## ordered LaOBr$_{0.25}$Cl$_{0.75}$ (P4mm, #99)
r2SCAN meta-GGA results
mean atomic volume: 20.2 Å^3/atom

## CrKS$_{4}$Sn (P2/m, #10)
r2SCAN meta-GGA results
conduction-band effective mass: 0.66 m_0